Computed values

formula & system & method & remark & ΔE$_{ads}$ before reaction (negative if bound) [eV] & energy of the separated products relative to the separated reactants [eV] & energy of reaction from isolated reactants to adsorbed products, before any product desorbs [eV] \\
\hline
Si(001)-(2×1):Cl with rebonded SB steps & reaction PH3(g) + Cl* → PH2* + HCl(g) (exchange with a surface group; the two bonds swap partners) at a surface Si atom that is rebonded to a step, surface cell area 4.73 nm² & RPBE//r2SCAN+rVV10 & not checked against measurements & 0.31 & 0.55 & 1.36 \\